Simulation summary

Within HISS, Au in an interstitial position (Au(i)) in Si (total spin moment of 1 μB in the 0 charge state and 0 μB in the -1 charge state, with a metastable structure in the 0 charge state) (remark: one charge is never the lowest (negative U); one vibration describes it poorly; such values missed their lab check) is found to have a Huang Rhys factor (charge 0, from the geometry of charge -1) of 55, an effective phonon energy (charge 0, along the 0/-1 configuration coordinate) of 10 meV and an effective phonon energy (charge -1, along the 0/-1 configuration coordinate) of 12 meV.
Within ωB97M-V/SMD//B3LYP-D4 with 12 explicit outer waters, [Zr(NH3)(OH)4(H2O)]⁰(aq) (octahedral, S = 0) is found to have a total intrinsic atomic orbital charge on the outer waters of -0.08 e.
A hydroxyl's O at interstitial H (charge +1) in non-crystalline In–Ga–Zn oxide with [In]:[Ga]:[Zn] = 1:2:1 was studied in r2SCAN ΔSCF (remark: a learned potential made the glass; without the cell's charged background, about 0.2 eV higher per unit of positive charge; some sites include a lasting rearrangement of the glass), where its core-level O 1s binding-energy shift (relative to its element's mean in the defect-free film, mean over 15 sites) equals 1.35 eV, its core-level O 1s binding-energy shift (relative to its element's mean in the defect-free film, lowest of 15 sites) equals 0.75 eV and its core-level O 1s binding-energy shift (relative to its element's mean in the defect-free film, highest of 15 sites) equals 2.34 eV.
Within rev-vdW-DF2, the reaction Co(Cp)* → Co(cyclo[CCHCHCHCH])* + H* on Si-terminated CoSi2(111) (remark: this method puts whole depositions too far uphill) is found to have a reaction energy (each species adsorbed separately) of 0.49 eV.
An O atom (bonded to 1 In, 1 Ga and 1 Zn; 3.84 Å from the defect) at interstitial H (charge -1; as H on metal; nearest metals In at 1.8 Å, Zn at 2.0 Å, Zn at 2.4 Å, Zn at 2.5 Å and In at 3.2 Å) in reduced-density amorphous InGaZnO4 (ρ = 5.24 g cm⁻³) was studied in DFT (r2SCAN) (remark: such values missed their lab check; a learned potential made the glass; usually not the lowest form at this charge), where its quadrupole coupling C_Q of ¹⁷O equals 4.78 MHz and its field-gradient asymmetry η equals 0.49.
Within rev-vdW-DF2, a 4-layer stack of H-MoTe2 in AbA CaC AbA BaB stacking (stacking listed bottom to top, anions in uppercase) (remark: not checked against measurements) is found to have a calculated band gap of 0.83 eV.
The removal of one surface atom as SiF4(g) on initially bare α-quartz SiO2(0001), closed by siloxane bridges, after replacing 7.0 O per nm² by 2 F each (1.44 nm² cell) was studied in HSE06//r2SCAN+rVV10 (remark: not checked against measurements; a rebuilt layer, which a real surface needn't reach; an upper bound), where its removal energy (at the easiest site found, with any ligands taken from the surface) equals 1.17 eV.
Within r2SCAN+rVV10, one H2O molecule in phosphosilicate glass (PSG) with P:Si = 1:8 (Si32P4O74 model) (passing through a ring of 8 Si, 1 P and 9 O at one periodic cell's bottleneck, centred 2.15 Å from the nearest atom of the undisturbed structure, closest contact 1.78 Å between H of the gas and O of the glass) (remark: not checked against measurements; the glass is a bond-switching model) is found to have a barrier to permeation (highest point of the easiest path through the glass, relative to the free gas) of 0.13 eV, a barrier to diffusion (highest point of the easiest path through the glass, relative to the lowest site) of 0.81 eV and a zero-point correction to the barrier to permeation of 0.11 eV.
Within HSE06+rVV10 on r2SCAN+rVV10 geometries, single Pd atom on Se-deficient freestanding monolayer 1H-WSe2, two neighbouring Se atoms removed from the top surface (adatom arriving from the upper side, at its relaxed position, 79-atom periodic layer) is found to have a highest filled level relative to the vacuum (on the atom's side) of -5.51 eV and a lowest empty level relative to the vacuum (on the atom's side) of -3.92 eV.
Within ωB97M-V/C-PCM//B3LYP-D4, Si nitride Si-N bond cleavage by HF2⁻ (Si(NH2)2(OH)-N(SiH3)2 cluster, aqueous phase) (3 extra explicit H2O, [etchant] = 1 M, associative pathway) (remark: this method missed its lab check) is found to have a Gibbs energy of the reactant complex relative to the separated reactants (25 °C) of 27.3 kJ/mol, a Gibbs energy of the first transition state relative to the separated reactants (Si-F forms, 25 °C) of 54.3 kJ/mol, a Gibbs energy of the first intermediate relative to the separated reactants (adduct, 25 °C) of -5.4 kJ/mol, a Gibbs energy of the second intermediate relative to the separated reactants (adduct, 25 °C) of 35.8 kJ/mol, a Gibbs energy of the third transition state relative to the separated reactants (H transfer, 25 °C) of 58.8 kJ/mol and a Gibbs energy of the third intermediate relative to the separated reactants (adduct, 25 °C) of 52.0 kJ/mol.
Within r2SCAN+rVV10, the reaction SiH2Cl2(g) → SiH2Cl* + Cl* (dissociative adsorption; SiH2Cl goes to the Ge atom and Cl to the Sn atom) at the two atoms of one dimer (bare Ge and bare Sn) on hydrogen-passivated (2×1) reconstruction of the germanium (001) surface, outside the reaction site (slab model with a 2.56 nm² lateral cell) (remark: not checked against measurements) is found to have an adsorption energy before reaction (negative if bound) of -0.44 eV and a reaction energy (from the separated reactants to the product) of -1.44 eV.
A vacancy of Zn in wurtzite ZnO (P63mc) (net spin 3 μB at charge +1 and 2 μB at charge 0) was studied in HISS + one-dimensional multiphonon theory with HSE06 coupling (remark: depends on where the coupling is taken; such values missed their lab check badly, and real capture can be far faster), where its direct multiphonon capture cross-section at 300 K (hole capture at charge 0) equals 8.8e-15 cm².
missing O atom near the interface of amorphous Al2O3 with amorphous InGaZn4O7 (5.1 Å into the amorphous Al2O3 from interface 2, total charge 0, reaction: the O vacancy + H2 → 2 H on its cations) was studied in hybrid DFT (HSE06) (remark: one path at one site in one model; not checked against measurements), where its energy of the final state relative to the neutral site alone and H2 in the gas equals -0.76 eV.
the second transition structure along the aqueous pathway for H3PO4-facilitated Si–N scission by water in silicon nitride modeled as a Si(NH2)F2-N(SiH3)2 cluster (3 further explicit waters, etchant at 1 mol/L, associative path; at this point: H transfer) was studied in ωB97M-V/SMD//B3LYP-D4, where its Si-N Wiberg bond order (bond to the leaving group) equals 0.76, its intrinsic atomic orbital charge on the central Si equals 1.87 e and its intrinsic atomic orbital charge on the leaving N equals -1.31 e.
the reaction Mo(CO)(NO)* → Mo(NO)* + CO* on Mo(110) was studied in rev-vdW-DF2 (remark: this method puts whole depositions too far uphill; a ligand is bound by another atom than usual), where its reaction energy (each species adsorbed separately) equals 0.64 eV.
gaseous Rh(C4H6) (name: (butadiene)rhodium) was studied in binary-encounter-Bethe (BEB) theory on Hartree-Fock orbitals with an ωB97M-V threshold (remark: not checked against measurements; Hartree-Fock's electronic state may differ from DFT's), where its peak total electron-impact ionization cross section equals 16.1 Å² and its electron energy at the peak of the ionization cross section equals 74 eV.
Within transition-state theory on r2SCAN+rVV10, trimethoxy(propyl)silane adsorbed on hydroxylated m-ZrO2(-111) with 4.5 × 10¹⁴ bridging OH/cm² (1.33 nm² of surface per supercell) (remark: not checked against measurements; includes a rearrangement of the surface) is found to have a Arrhenius activation energy of molecular desorption (250 °C) of 2.16 eV, a log10 of the prefactor of molecular desorption in s⁻¹ (250 °C) of 23.6, a log10 of the rate constant of molecular desorption in s⁻¹ (150 °C) of -2.1, a log10 of the rate constant of molecular desorption in s⁻¹ (250 °C) of 2.8, a log10 of the rate constant of molecular desorption in s⁻¹ (350 °C) of 6.1 and a log10 of the rate constant of molecular desorption in s⁻¹ (450 °C) of 8.5.
an O vacancy in amorphous In-Ga-Zn oxide (In:Ga:Zn = 5:1:3) (168-atom sample no. 5) was studied in DD-PBE0 (remark: a learned potential made the glass; not checked against measurements), where its long-range migration barrier from the deepest site (charge +2) equals 1.32 eV.
Within ωB97M-V/SMD//B3LYP-D4, the Si-O bond-breaking step in wet etching of low-k SiCOH (modeled by the Si(CH3)3-OSiH3 cluster) by aqueous HF2⁻ (3 extra explicit H2O, [etchant] = 1 M, associative pathway) (remark: this method missed its lab check) is found to have a Gibbs energy of the reactant complex relative to the separated reactants (25 °C) of 29.0 kJ/mol, a Gibbs energy of the first transition state relative to the separated reactants (Si-F forms, 25 °C) of 81.7 kJ/mol, a Gibbs energy of the intermediate relative to the separated reactants (adduct, 25 °C) of 76.4 kJ/mol and a Gibbs energy of the product complex relative to the separated reactants (25 °C) of 26.6 kJ/mol.
Within transition-state theory on rev-vdW-DF2//r2SCAN+rVV10, methoxo(methyl)bis(methylcyclopentadienyl)hafnium adsorbed on a full inhibitor layer of 3-hexyne (bound by hexyne → C6H9* + ½ H2; 3.2 per nm²) on clean Ru(0001) (1.57 nm² of surface per supercell) (remark: not checked against measurements; with estimated vibrations) is found to have a log10 of the rate constant of molecular desorption in s⁻¹ (150 °C) of 12.4.
gaseous (CH2SiH3)2 (name: 1,4-disilabutane) was studied in binary-encounter-Bethe (BEB) theory on Hartree-Fock orbitals with an ωB97M-V threshold (remark: not checked against measurements), where its electron energy at the peak of the ionization cross section equals 66 eV.
Within r2SCAN+rVV10, the reaction O-H* + HfCp2Cl2 → O-Hf(C5H5)Cl2* + CpH (HfCp2Cl2 = dichlorobis(cyclopentadienyl)hafnium) on a-HfO2 slab with 6.7 surface OH per nm² (1.19 nm² of surface per supercell) (remark: not checked against measurements; one patch of a glass that a learned potential made) is found to have a reaction energy (from the separated reactants to the adsorbed products) of -1.81 eV, a reaction energy (from the separated reactants to the separated products) of -1.41 eV and a desorption energy of the gaseous product of 0.40 eV.
crystalline SiGe (F-43m) containing 6.25 C_Ge impurities per hundred Ge sites (1.5×10²¹ cm⁻³) (ordered-alloy model without spin-orbit coupling, periodic arrangement of neutral dopant atoms, undoped bulk r2SCAN cell dimensions) was studied in DFT (r2SCAN) (remark: not checked against measurements; other states lie between the host-like edges), where its calculated gap between the doped cell's filled and empty bands (at the sampled k-points) equals 0.623 eV.
Within ωB97M-V/C-PCM//B3LYP-D4, Ge–Ge bond cleavage in the SiGe cluster model Ge(GeH3)(SiH3)(OH)-GeH3 by F⁻ in aqueous solution (with 3 extra water molecules treated explicitly, 1 mol L⁻¹ etchant, direct pathway involving no adduct) (remark: this method missed its lab check; the change with temperature is unreliable; ωB97M-V's barriers for Ge and SiGe are far above those from measured etch rates) is found to have a log10 of the Eyring rate per bond in s⁻¹ (80 °C, 1 mol/L of etchant) of -6.9.